Simulation summary

Within DFT-HSE06, a V_Si defect near SiO2-covered Si(001) (model 2) (2.7 Å into the Si from interface 1) (remark: one site in one model; one charge is only metastable; includes a wider rearrangement of the stack; its rebonding leaves an atom further out short of a bond; this method missed its lab check) is found to have a transition level above valence band of Si (+2/+1) of -0.17 eV. Within HSE06 ΔSCF on r2SCAN geometries, Si on Al's site next to Y on Al's site in wurtzite AlN (P63mc) (charge +1, atom: Y with 5 N at 2.15 to 2.88 Å, part of the defect) (remark: such values missed their lab check, which had only other elements) is found to have a core-level Y 3d binding-energy shift (relative to Y on Al's site at charge 0) of 0.60 eV. Cleavage through a sheet of Ag on Cu sites in the (111) plane of Cu (Fm-3m) (18.09 Ag per nm² or 1 per primitive cell of the plane, neutral cell, cut between atomic planes 2.06 Å apart, with Ag on the relaxed surface after cleaving) was studied in DFT-r2SCAN, where its Bader charge of Ag equals -0.03 e, its shortest Ag-Ag distance equals 2.527 Å and its height of Ag above the outermost host atom equals 2.38 Å. An O atom (bonded to 1 In and 3 Zn; 3.44 Å from the defect) at interstitial H (charge -1; as a hydroxyl; nearest metals Zn at 2.3 Å, Zn at 2.5 Å, Zn at 2.7 Å, In at 2.7 Å and In at 2.7 Å) in amorphous In-Zn oxide (In:Zn = 1:3) was studied in HSE06 on r2SCAN geometries (remark: such values missed their lab check; a learned potential made the glass; it may ionize in a larger cell; metals trap two of the electrons, and in HSE06 such forms are almost never as stable as charge +1), where its quadrupole coupling C_Q of ¹⁷O equals -1.49 MHz.